Simulation summary

crystal, symmetry, method, result
cubic strontium nitride Sr3N2, Ia-3, r2SCANh, calculated direct gap Eg^dir 1.25 eV; calculated E_gap with SO coupling 1.22 eV; density 4.21 g/cm^3; energy above the convex hull of competing phases 24 meV per atom
rhombohedral hafnium telluride Hf2Te3 (2-1-16), R-3, r2SCAN+rVV10, specific surface energy 0.74 J/m^2